DFT results

Task: estimate the LDA result for ScIr2AuB2 [Cmmm].
Answer: density of states within about 0.2 eV of the Fermi level 0.413 states/eV per atom

Task: estimate the rev-vdW-DF2 result for tetragonal WRu3 [I4/mmm].
Answer: density of states within about 0.2 eV of the Fermi level 0.848 states/eV per atom and mean Fermi velocity 4.958 10⁵ m/s

Q: What does HSEsol give for cubic Sc2ZnGa [Fm-3m]?
A: The density of states within about 0.2 eV of the Fermi level is 0.442 states/eV per atom and the mean Fermi velocity is 4.712 10⁵ m/s.

Task: estimate the PBEsol result for cubic Y2CuPd [Fm-3m].
Answer: density of states within about 0.2 eV of the Fermi level 0.689 states/eV per atom, mean Fermi velocity 5.173 10⁵ m/s, shear modulus (Hill average) 34.26 GPa, Young's modulus (Hill average) 91.11 GPa, elastic constant C11 131.9 GPa and elastic constant C12 67.83 GPa

Task: estimate the SG4 result for tetragonal BaIn4GeSi2 [P4/mmm] (on the lattice of BaMg4GeSi2).
Answer: density of states within about 0.2 eV of the Fermi level 0.522 states/eV per atom

Task: estimate the PBEsol result for tetragonal LaCuN [P4/nmm].
Answer: density of states within about 0.2 eV of the Fermi level 0.358 states/eV per atom, Drude plasma energy (mean over directions) 3.874 eV, Drude plasma energy (in the basal plane) 2.853 eV, Drude plasma energy (along c) 5.362 eV, resistivity times mean free path, ρλ (mean over directions) 17.86 10⁻¹⁶ Ω m² and resistivity times mean free path, ρλ (in the basal plane) 35.45 10⁻¹⁶ Ω m²

Task: estimate the r²SCAN+SOC result for orthorhombic W2PtRu [Amm2].
Answer: density of states within about 0.2 eV of the Fermi level 0.798 states/eV per atom

Task: estimate the r²SCAN+D3(BJ)-ATM result for tetragonal Ti2Rh [I4/mmm].
Answer: density of states within about 0.2 eV of the Fermi level 0.425 states/eV per atom and mean Fermi velocity 4.381 10⁵ m/s

Q: What does PBEsol give for tetragonal W2IrCu [I4/mmm]?
A: The density of states within about 0.2 eV of the Fermi level is 1.070 states/eV per atom, the mean Fermi velocity is 3.219 10⁵ m/s, the shear modulus (Hill average) is 86.75 GPa, the Young's modulus (Hill average) is 237.3 GPa, the elastic constant C11 is 343.5 GPa and the elastic constant C12 is 318.2 GPa.

Q: What does r²SCAN give for rhombohedral Mg2Sn3 [R-3m] (on the lattice of Mg2In3) (remark: doubtful)?
A: The density of states within about 0.2 eV of the Fermi level is 0.468 states/eV per atom.

Task: estimate the HSE06 result for V3Nb [P4/mmm] (on the lattice of V3W).
Answer: density of states within about 0.2 eV of the Fermi level 1.306 states/eV per atom and mean Fermi velocity 4.565 10⁵ m/s

Q: What does r²SCAN+SOC give for NiAs-type SnCu?
A: The density of states within about 0.2 eV of the Fermi level is 0.319 states/eV per atom and the mean Fermi velocity is 11.75 10⁵ m/s.

Task: estimate the r²SCAN+SOC result for tetragonal MgHfCu4Zn2 [P4/mmm].
Answer: density of states within about 0.2 eV of the Fermi level 0.334 states/eV per atom

Task: estimate the HSE06 result for tetragonal BaCaSb [P4/nmm].
Answer: density of states within about 0.2 eV of the Fermi level 1.334 states/eV per atom

Task: estimate the r²SCAN+SOC result for HfNbCS [P-6m2].
Answer: density of states within about 0.2 eV of the Fermi level 0.325 states/eV per atom

Q: What does rSCAN give for tetragonal Cu2Rh3Al5 [P4/mmm]?
A: The density of states within about 0.2 eV of the Fermi level is 0.262 states/eV per atom.

Q: What does r²SCAN+SOC give for tetragonal diplatinum silicide (+1% uniaxial strain along [001])?
A: The density of states within about 0.2 eV of the Fermi level is 0.244 states/eV per atom, the mean Fermi velocity is 10.32 10⁵ m/s, the energy relative to the unstrained cell is 0.885 meV/atom and the uniaxial stress, positive in tension is 1.889 GPa.

Q: What does PBEsol+SOC give for tetragonal MnCo5P [P4/mmm]?
A: The density of states within about 0.2 eV of the Fermi level is 1.075 states/eV per atom, the largest spin moment on one atom is 1.372 μB and the largest orbital moment on one atom, in size is 0.021 μB.

Q: What does optB88-vdW give for Zr3Cu4Ge2 [P-62m]?
A: The density of states within about 0.2 eV of the Fermi level is 0.385 states/eV per atom.

Task: estimate the HSEsol result for tetragonal Ge2SiC [P-4m2].
Answer: density of states within about 0.2 eV of the Fermi level 0.014 states/eV per atom

Task: estimate the r²SCAN result for cubic Cr7Ge [Pm-3] (+1% biaxial strain in the (001) plane).
Answer: density of states within about 0.2 eV of the Fermi level 0.773 states/eV per atom, energy relative to the unstrained cell 3.960 meV/atom and mean in-plane stress, positive in tension 5.298 GPa

Q: What does r²SCAN give for hexagonal hafnium(IV) telluride [P6_3mc] (on the lattice of TiTe2)?
A: The density of states within about 0.2 eV of the Fermi level is 0.291 states/eV per atom.

Q: What does HSE06 give for orthorhombic Au2Ni3AgIn2 [C222]?
A: The density of states within about 0.2 eV of the Fermi level is 0.352 states/eV per atom.

Q: What does PBEsol give for Mo2N [R-3m]?
A: The density of states within about 0.2 eV of the Fermi level is 0.566 states/eV per atom and the mean Fermi velocity is 4.131 10⁵ m/s.